Formula & Case & Theory & Remark & On-site force constant of F (softest direction) [eV/Å²] & On-site force constant of F (intermediate direction) [eV/Å²] & On-site force constant of F (stiffest direction) [eV/Å²] \\
\hline
Si-I & F substitutional, neutral defect with 1 unpaired electron, F moves off the site, effectively an interstitial with an adjacent vacancy & r²SCAN & rough, as its spin state depends on the k-points; rough, as an atom is too loosely held to be harmonic & 1.2 & 1.7 & 24.8 \\